Computed values

We ran transition-state theory on ωB97M-V//r²SCAN+rVV10 on the reaction HfCl4 → HfCl3* + Cl* on fluorine-functionalized amorphous HfO2 at a coverage of 6.7 F/nm² (1.19 nm² slab cell, gas phase at 10 Pa) (remark: r2SCAN+rVV10 missed its lab check on sticking probabilities; a lower path may exist; an unconfirmed saddle; includes a rearrangement of the surface; one patch of a glass that a learned potential made; the saddle may be that of another motion; the slab has a lower form; with estimated vibrations) and found that its Arrhenius activation energy of the reaction from the adsorbed state at 250 °C is 0.55 eV, its log10 of the first-order rate constant for reaction of the adsorbed species, in s⁻¹, at 250 °C is 7.5 and its base-10 logarithm of the per-site forward rate in s⁻¹ at 250 °C, assuming no reverse reaction is 4.1.